{"formula": "clean W(110)", "case": "dimethylbis(methylcyclopentadienyl)hafnium adsorbed on a full inhibitor layer of acetylacetone (enol) (bound by Hacac → C5H7O2* + ½ H2; 2.7 per nm²), 1.48 nm² supercell, gas pressure 10 Pa", "xc": "transition-state theory on optB88-vdW//r²SCAN+rVV10", "remark": "not checked against measurements; with estimated vibrations", "log10 of the equilibrium site occupancy (fraction of sites) by the intact molecule at 250 °C, neglecting reactions": -7.2}
{"formula": "amorphous MoO3 with an OH density of 4.1 nm⁻², as a model of native Mo oxide", "case": "MoCl5 adsorbed on a full inhibitor layer of acetic acid (bound by AcOH + OH* → C2H3O2* + H2O; 4.1 per nm²), supercell area of 1.46 nm²", "xc": "r²SCAN+rVV10", "remark": "a structure isn't fully relaxed; one patch of a glass that a learned potential made; the reference layer relaxed to a lower form", "closest approach of the molecule's Mo to any surface O atom [Å]": 2.06, "precursor Mo height above the top non-hydrogen atom of the undisturbed layer [Å]": 0.9, "Bader charge of the adsorbate [e]": -0.06}
{"formula": "amorphous HfO2 surface with 6.7 F atoms per nm²", "case": "tetrakis(dimethylamido)hafnium adsorbed, supercell area of 1.19 nm²", "xc": "ωB97M-V//r²SCAN+rVV10", "remark": "not checked against measurements; one patch of a glass that a learned potential made; the slab has a lower form", "molecular adsorption energy (negative if bound) [eV]": -3.04}
{"formula": "Ru(0001) with O adatoms occupying 25% of the hcp hollow sites in a (2×2) array", "case": "reaction C3H9Si* → CH3* + C2H6Si* at a full inhibitor layer of (dimethylamino)trimethylsilane (bound by SiMe3(NMe2) → SiC3H9* + C2H6N*; 1.1 per nm²), supercell area of 1.76 nm²", "xc": "transition-state theory on rev-vdW-DF2//r²SCAN+rVV10", "remark": "r2SCAN+rVV10 missed its lab check on layers' densities and losses; faster ways of decomposing weren't searched; the product can fall back, so it assumes a further step that takes 1 s; the products may lie far above their lowest places; with estimated vibrations", "log10(net TOF / s⁻¹) at 150 °C, without competing reactions": -10.0, "log10(net TOF / s⁻¹) at 250 °C, without competing reactions": -8.2, "log10(net TOF / s⁻¹) at 350 °C, without competing reactions": -7.0, "log10(net TOF / s⁻¹) at 450 °C, without competing reactions": -6.1}
{"formula": "(0001) surface of wurtzite CoO bearing 5.7 bridging OH groups per square nanometre, representing cobalt native oxide", "case": "reaction O-H* + HfCl4 → O-HfCl3* + HCl at a full inhibitor layer of butylphosphonic acid (bound by BuPO3H2 → PC4H10O3* + H*; 2.8 per nm²), less one molecule per cell,, 1.40 nm² supercell, gas pressure 10 Pa", "xc": "transition-state theory on rev-vdW-DF2//r²SCAN+rVV10", "remark": "not checked against measurements; from a constrained structure, not a true saddle; this method nearly closes the oxide's gap; with estimated vibrations", "Ea(from adsorbed state, 250 °C) in the Arrhenius rate law [eV]": 1.46, "log10[k(250 °C)/s⁻¹] for the adsorbed precursor state reacting": -1.0, "log10 of the reactive sticking probability at 250 °C": 0.0}
{"formula": "non-crystalline InGaZnO4 with 6.9 surface OH groups per square nanometer", "case": "reaction O-H* + Hf(MeCp)2Me(OMe) → O-Hf(MeCp)2Me* + MeOH (Hf(MeCp)2Me(OMe) = methoxo(methyl)bis(methylcyclopentadienyl)hafnium), supercell area of 1.16 nm²", "xc": "optB88-vdW//r²SCAN+rVV10", "remark": "not checked against measurements; one patch of a glass that a learned potential made; the slab has a lower form", "reaction energy before product desorption, relative to the separated reactants [eV]": -1.98, "reaction energy to the fully separated products, referenced to the separated reactants [eV]": -0.92, "reaction energy for desorption of the gaseous product [eV]": 1.05}
{"formula": "amorphous TiO2 surface with 4.1 OH per nm², after Ru(cymene)(chd) adsorption via H transfer from O-H* to chd, giving O-Ru(cymene)(chd·H)*", "case": "reaction Ru(cymene)(chd·H)* + H2 → RuH(cymene)(chd·H)* + H* (with that H on an atom that held the fragment, and then RuC16H24 leaves to the gas), 1.46 nm² supercell, gas pressure 10 Pa", "xc": "transition-state theory on HSE06-D3(BJ)//r²SCAN+rVV10", "remark": "not checked against measurements; a lower path may exist; an upper limit; one patch of a glass that a learned potential made", "log10(net TOF / s⁻¹) at 150 °C, without competing reactions": -10.3, "log10(net TOF / s⁻¹) at 250 °C, without competing reactions": -7.4, "log10(net TOF / s⁻¹) at 350 °C, without competing reactions": -5.5, "log10(net TOF / s⁻¹) at 450 °C, without competing reactions": -4.3}
{"formula": "non-crystalline Al2O3 with 7.2 surface OH groups per square nanometer", "case": "reaction O-H* + WCl5 → O-WCl4* + HCl at a full inhibitor layer of bis(dimethylamino)dimethylsilane (bound by SiMe2(NMe2)2 + H* → SiC4H12N* + C2H7N; 1.8 per nm²), 1.11 nm² supercell, gas pressure 10 Pa", "xc": "transition-state theory on optB88-vdW//r²SCAN+rVV10", "remark": "not checked against measurements; from a constrained structure, not a true saddle; one patch of a glass that a learned potential made; the slab has a lower form; the top may be a constrained point on the way into the layer; with estimated vibrations", "log10(net TOF / s⁻¹) at 250 °C, without competing reactions": 2.3, "log10(net TOF / s⁻¹) at 400 °C, without competing reactions": 1.6, "log10(net TOF / s⁻¹) at 550 °C, without competing reactions": 1.2}
{"formula": "bare TiN(100) slab", "case": "bis(1-dimethylamino-2-propoxo)copper adsorbed on a full inhibitor layer of aniline (bound by aniline → C6H6N* + ½ H2; 4.5 per nm²), less one molecule per cell,, supercell area of 1.78 nm²", "xc": "optB88-vdW//r²SCAN+rVV10", "remark": "not checked against measurements; its electronic state is in doubt", "molecular adsorption energy (negative if bound) [eV]": -1.10}
{"formula": "amorphous Si2N2O with 1.7 NH2, 3.4 OH and 3.4 NH per nm²", "case": "reaction O-H* + Hf(MeCp)2Me(OMe) → O-Hf(MeCp)2(OMe)* + CH4 (Hf(MeCp)2Me(OMe) = methoxo(methyl)bis(methylcyclopentadienyl)hafnium), 1.18 nm² cell", "xc": "r²SCAN+rVV10", "remark": "one patch of a glass that a learned potential made; the slab has a lower form", "H–C separation at the saddle point for the bond that forms [Å]": 1.49, "Hf–O separation at the saddle point for the bond that forms [Å]": 2.40, "dTS(O–H) of the bond cleaved in the reaction [Å]": 1.10, "dTS(Hf–C) of the bond cleaved in the reaction [Å]": 2.54, "lower limit on the imaginary-mode wavenumber at the TS [cm^-1]": 491}
{"formula": "clean Cu(111)", "case": "SiH3(NSi2H6) adsorbed on a full inhibitor layer of aniline (bound by aniline → C6H6N* + ½ H2; 5.4 per nm²), less one molecule per cell,, supercell area of 1.48 nm²", "xc": "r²SCAN+rVV10", "remark": "not checked against measurements", "molecular adsorption energy (negative if bound) [eV]": -0.33}
{"formula": "amorphous WO3 with 4.1 × 10¹⁴ OH/cm² (model of W native oxide)", "case": "reaction O-H* + Mo(NMe2)4 → O-Mo(NMe2)3* + HNMe2 (Mo(NMe2)4 = tetrakis(dimethylamido)molybdenum), 1.46 nm² supercell, gas pressure 10 Pa", "xc": "transition-state theory on rev-vdW-DF2//r²SCAN+rVV10", "remark": "this method missed its lab check on sticking probabilities; a lower path may exist; one patch of a glass that a learned potential made", "decadic logarithm of the reverse reaction rate constant, k in s⁻¹, at 250 °C": 7.6, "log10 of the reactive sticking probability at 250 °C": 0.0}
{"formula": "non-crystalline SiO2 with 4.1 surface OH groups per square nanometer", "case": "reaction O-H* + Ir(MeCp)(chd) → O-Ir(chd)* + MeCpH (Ir(MeCp)(chd) = (1,3-cyclohexadiene)(methylcyclopentadienyl)iridium) at a full inhibitor layer of (dimethylamino)trimethylsilane (bound by SiMe3(NMe2) + H* → SiC3H9* + C2H7N; 2.8 per nm²), less one molecule per cell,, supercell area of 1.45 nm²", "xc": "rev-vdW-DF2//r²SCAN+rVV10", "remark": "not checked against measurements; one patch of a glass that a learned potential made; the slab has a lower form", "energy of the transition state with respect to the separated reactants [eV]": 1.35, "transition-state energy relative to the adsorbed state [eV]": 1.97, "shift of the transition-state energy by the inhibitor, inhibited less uninhibited surface, each at its best site [eV]": 0.57, "reaction energy before product desorption, relative to the separated reactants [eV]": 0.67, "reaction energy to the fully separated products, referenced to the separated reactants [eV]": 1.35}
{"formula": "clean distorted cubic-phase TaN(100)", "case": "(ethylcyclopentadienyl)(pyrrolyl)ruthenium adsorbed, 1.54 nm² supercell, gas pressure 10 Pa", "xc": "transition-state theory on rev-vdW-DF2//r²SCAN+rVV10", "remark": "not checked against measurements; a structure isn't fully relaxed; its electronic state is in doubt; the adsorbed molecule has a nearly broken bond; the ideal slab's distortion is peculiar to this cell", "log10 of the equilibrium site occupancy (fraction of sites) by the intact molecule at 250 °C, neglecting reactions": 0.0}
{"formula": "H/Si0.5Ge0.5(100)-(2×1) (two H per dimer, one on each atom)", "case": "GeCl4 adsorbed, 1.22 nm² supercell, gas pressure 10 Pa", "xc": "transition-state theory on rev-vdW-DF2//r²SCAN+rVV10", "remark": "not checked against measurements; one random arrangement of the alloy", "log10 of the equilibrium site occupancy (fraction of sites) by the intact molecule at 250 °C, neglecting reactions": -9.6}
{"formula": "bare TiSi2 (C54) (001)", "case": "reaction C2H3O2* + H2 → AcOH + H* at a full inhibitor layer of acetic acid (bound by AcOH → C2H3O2* + H*; 3.2 per nm²), supercell area of 1.57 nm²", "xc": "RPBE//r²SCAN+rVV10", "remark": "r2SCAN+rVV10 missed its lab check on layers' densities and losses; other bonds change too; the saddle covers only part of the step; the slab has a lower form", "transition-state energy relative to the adsorbed state [eV]": 0.79, "energy of the transition state with respect to the separated reactants [eV]": 0.82, "largest Ea from a path minimum [eV]": 0.68}